Simulation summary

crystal & case & functional & remark & result \\
\hline
aqueous-phase scission of the germanium–oxygen bond in Ge(OH)-OGeOH (a molecular model for GeO) by H$_3$PO$_4$ & 3 further explicit waters, etchant at 1 mol/L, associative path & PBE0-D3(BJ)/SMD//B3LYP-D4 & this method missed its lab check; the change with temperature is unreliable; counts from a minimum that may not be reached; rough, as its top isn't a saddle & per-bond log10 TST rate (rate in s⁻¹) for 1 M etchant at T = 80 °C 8.3; per-bond log10 TST rate (rate in s⁻¹) for 1 M etchant at T = 160 °C 8.2 \\
ferroelectric orthorhombic hafnium(IV) oxide & C$_\text{O}$-H$_\text{i}$ associate, charge +3, at a 3-fold site of O, C1 symmetry, atom: the defect's H, with 1 C and 2 Hf as neighbours & r2SCAN & - & highest single-atom vibrational wavenumber with all other atoms frozen 2923 cm⁻¹; middle principal Einstein frequency of the atom with the rest of the lattice held fixed 1326 cm⁻¹; Einstein-oscillator wavenumber ν̃_E for one atom vibrating along its axis of smallest force constant in an otherwise rigid lattice 1072 cm⁻¹ \\